{"formula": "Mg-Ga compound MgGa5", "sg": "C2/m", "case": "(110) surface, slab thickness = 11.0 Å", "xc": "GGA-PBEsol", "remark": "doubtful", "electronic DOS in a window of about ±0.2 eV centered on the Fermi energy [states/eV per atom]": 0.370}